[transition-state theory on optB88-vdW//r2SCAN+rVV10] amorphous SiO2 with a methylated surface, used as a model of SiOCH, having 2.8 Si-CH3 and 1.4 OH per square nanometer, reaction O-H* + Ru(EtCp)(NC4H4) → O-Ru(EtCp)* + pyrrole (Ru(EtCp)(NC4H4) = (ethylcyclopentadienyl)(pyrrolyl)ruthenium), 1.45 nm² surface unit cell, gas-phase pressure of 10 Pa (remark: r2SCAN+rVV10 missed its lab check on sticking probabilities; one patch of a glass that a learned potential made; the slab may have a lower form): Ea(from adsorbed state, 250 °C) in the Arrhenius rate law = 1.11 eV, common logarithm of the forward reaction rate coefficient (per second, from the adsorbed state) at 250 °C = 1.6, log10 of the backward rate constant (s⁻¹) at 250 °C = 8.5, log10 of the reactive sticking coefficient at 250 °C = -8.2
[transition-state theory on HSE06-D3(BJ)//r2SCAN+rVV10] a-Si3N4 with 4.3 NH2/nm² and 4.3 NH/nm², reaction N-H* + RuCpEt(CO)2 → N-RuEt(CO)2* + CpH (RuCpEt(CO)2 = dicarbonyl(cyclopentadienyl)(ethyl)ruthenium), 1.16 nm² surface unit cell, gas-phase pressure of 10 Pa (remark: r2SCAN+rVV10 missed its lab check on sticking probabilities; a higher saddle may lie on the way; its edge-sharing tetrahedra may be unusually reactive; one patch of a glass that a learned potential made; the slab has a lower form): Ea(from adsorbed state, 250 °C) in the Arrhenius rate law = 1.58 eV, common logarithm of the forward reaction rate coefficient (per second, from the adsorbed state) at 250 °C = -3.2, log10 of the backward rate constant (s⁻¹) at 250 °C = 8.3, log10 of the reactive sticking coefficient at 250 °C = -13.2